Simulation summary

## hafnium zirconium titanium nitride Hf3Zr3TiN7 in I4mm
HSE results
density of states within about 0.4 eV of the Fermi level: 0.286 states/eV per atom

## silver gold indium antimonide AgAu5In4Sb4 in P-1
vdW-DF-C09 results
density of states within about 0.4 eV of the Fermi level: 0.378 states/eV per atom

## Si3CGe2 in Cm, V_Si× (site 3 of 3), 36 atoms per supercell
r²SCAN results
density of states within about 0.4 eV of the Fermi level: 0.160 states/eV per atom

## rock-salt InAs in Fm-3m, Si substituting for In, 1 in 16
r²SCAN results
remark: doubtful
density of states within about 0.4 eV of the Fermi level: 0.498 states/eV per atom

## Fe9PtNi2 intermetallic in P4/mmm, Al_Fe (next to 8 Fe), 1 out of 18
SOGGA results
density of states within about 0.4 eV of the Fermi level: 1.294 states/eV per atom
spin polarisation near the Fermi level: -7.55 %
largest spin moment on one atom: 2.565 μB

## cobalt niobium sulfide CoNb3S6 in P6322
BEEF-vdW results
remark: doubtful: a missing or small moment may come from starting with too little spin, or none
density of states within about 0.4 eV of the Fermi level: 0.516 states/eV per atom

## TaW4Mo intermetallic in P21/m, V_W× (next to 3 Mo and 5 W), 24 atoms per supercell
HSE03 results
density of states within about 0.4 eV of the Fermi level: 0.506 states/eV per atom

## SrZn3 intermetallic in Pmmn, Mg_Zn (site 1 of 2), 8.33% Mg-doped
HSE03 results
density of states within about 0.4 eV of the Fermi level: 0.453 states/eV per atom

## strontium platinum germanide SrPt4Ge12 in Im-3, Au_Pt, 25% Au-doped
BEEF-vdW results
remark: doubtful: the average over energy may be far from the value at the Fermi level itself, and can even change the other way
density of states within about 0.4 eV of the Fermi level: 0.467 states/eV per atom

## Rh3CoNi3Al7 intermetallic in P1, V_Ni× (next to 8 Al, 2 Co and 4 Rh), 28 atoms per supercell
HSE results
density of states within about 0.4 eV of the Fermi level: 0.316 states/eV per atom

## VIr3 intermetallic in Pm-3m, As_Ir, 16.7% As-doped
HSE results
density of states within about 0.4 eV of the Fermi level: 0.256 states/eV per atom
spin polarisation near the Fermi level: 7.57 %
net spin moment of the cell: 2.234 μB
largest spin moment on one atom: 1.281 μB

## TaAlF5 in C2/m
GGA-PBEsol results
remark: doubtful: it relaxed to a cell whose proportions differ from the given one's by over 8%
density of states within about 0.4 eV of the Fermi level: 0.804 states/eV per atom